First-principles data

| formula | case | functional | remark | result |
|---|---|---|---|---|
| an O vacancy holding one H in amorphous InGaZnO4 of low density (4.75 g/cm³) | mean over sites | r²SCAN | a learned potential made the glass; not checked against measurements; leaves out levels buried in the valence band, so may be too shallow; some of its traps are shallow in r2SCAN, and may ionise in a larger cell | occupied defect Kohn–Sham eigenvalue relative to the CBM, charge -1 -0.23 eV |
| Si dangling-bond defect with one Si-Ge and two Si-Si back bonds near the interface between nitrided SiO₂ and (110)-oriented Si₀.₇₅Ge₀.₂₅ epitaxially strained to Si | Si₀.₇₅Ge₀.₂₅ side of interface 1, d = 0.7 Å | HSE06 | one site in one model; this method failed its lab check on Si and SiC | trap energy E_T − E_V for the 0/-1 transition, with respect to the Si₀.₇₅Ge₀.₂₅ valence band 0.68 eV; conduction band minimum of Si₀.₇₅Ge₀.₂₅ minus the (0/-1) charge transition level 0.21 eV; (0/-1) charge transition level above the a-SiO₂ VBM 4.45 eV; trap level (0/-1) below E_C of a-SiO₂ 3.02 eV |